First-principles data

Crystal & Symmetry & Case & Functional & Remark & Result \\
\hline
TiVCSi & P-3m1, #164 & [0001] axis strained uniaxially by -1.6% & DFT-r2SCAN & - & V/N 11.9 Å³ per atom \\
Ba3SSe2 & P-3m1, #164 & - & DFT-r2SCAN & - & orientationally averaged effective hole mass (harmonic average) 0.571 m_e \\
Ba2PdS & R-3m, #166 & - & DFT-HSE06 & - & computed energy gap 1.13 eV \\
Cu5InF8 & C2/m & - & DFT-PBEsol & doubtful: it relaxed to a cell whose proportions differ from the given one's by over 8% & V/N 13.7 Å³ per atom \\
RhAl2 & Fm-3m, #225 & - & DFT (LDA) & - & DOS within ~0.2 eV of E_F 0.475 states/eV per atom; mean carrier speed at the Fermi energy 8.006 10⁵ m/s \\
Al8SiCN4S2 & Amm2, #38 & - & DFT-r2SCAN & - & d_max from Si to its first coordination shell 2.288 angstrom \\
silver antimony diselenide (AgSbSe2) & R-3m, #166 & - & DFT-PBEsol & - & mean carrier speed at the Fermi energy 4.849 10⁵ m/s \\
Hf2SC MAX phase & - & - & PET-MAD-S 1.6 (machine-learned potential) & - & V/N 14.9 Å³ per atom \\
Pt3TeSe3S2 & Cm, #8 & -1.5% (010) biaxial strain & OFR2 & - & DOS within ~0.2 eV of E_F 0.181 states/eV per atom \\
CuAlF4 & P-43m, #215 & - & DFT-r2SCAN & - & lattice parameter a 4.332 angstrom; mass per unit volume 3.402 g cm⁻³; average nearest-neighbor distance 1.748 angstrom; shortest Al–neighbor distance in the first coordination shell 1.685 angstrom; d_max from Al to its first coordination shell 1.685 angstrom \\
PtNi6Au & P4/mmm, #123 & - & DFT (LDA) & - & DOS within ~0.2 eV of E_F 1.643 states/eV per atom; spin polarization P close to the Fermi level -69.52 %; largest atomic spin magnetic moment 0.615 μB \\
MnFe2Pt2Pd5 & P4mm, #99 & -1.6% (001) biaxial strain & DFT (LDA) & - & net spin moment 1.15 μB per atom \\
PtNi & Pmmn & +2% uniaxial strain along [001] & EAM (force field) & - & E_strain 1.563 meV per atom; axial stress under uniaxial loading (tensile positive) 1.944 GPa \\
SeO2 & Pmc21 & -1% biaxial strain in the (010) plane & GAM & - & computed energy gap 3.89 eV \\
C10H8Br2Cl2N2Pd & P-1, #2 & - & r2SCAN+rVV10 & doubtful: it includes the strain energy of another functional's geometry & formation energy from the elements -0.15 eV/atom \\
Mg6TiO8 & Fm-3m, #225 & - & DFT-PBEsol & - & lowest photon energy hν with α ≥ 10 μm⁻¹ 3.763 eV; reflectivity R(λ = 589 nm) 10.87 %; real refractive index (589 nm) 1.984; Im(ñ) at 589 nm 0.000; real refractive index (193 nm) 2.186; Im(ñ) at 193 nm 0.451 \\
Cd3Zn4SSe6 & Cm, #8 & - & DFT-r2SCAN & - & formation energy from the elements -0.80 eV/atom \\
BaLuCuS2Se & Cmcm, #63 & lattice parameters set to BaLaCuS2Se values & vdW-DF2 & - & conduction-band effective mass 0.60 m_e \\
Sc5IrIn4 & P4/mmm, #123 & +1% (001) biaxial strain & MACE-MPA-0 (machine-learned potential) & - & E_strain 0.758 meV per atom; average in-plane stress (tensile positive) 0.538 GPa \\
Au7Ag2In2 & Immm & - & MACE-MPA-0 (machine-learned potential) & - & bulk modulus B_0 94 GPa \\
Hg3ZnS2Te2 & P3m1 & -1.2% biaxial strain in the (0001) plane & DFT-r2SCAN & - & V/N 28.6 Å³ per atom \\
V3Ru4Zn & R-3m, #166 & - & PET-OMat-S (machine-learned potential) & - & V/N 13.6 Å³ per atom \\
L12 PtCu3 & - & [110] axis strained uniaxially by +3% & DFT-PBEsol & - & V/N 12.5 Å³ per atom \\
PbAs & P-3m1, #164 & - & DFT-r2SCAN & doubtful: it includes the strain energy of another functional's geometry & formation energy from the elements 0.11 eV/atom \\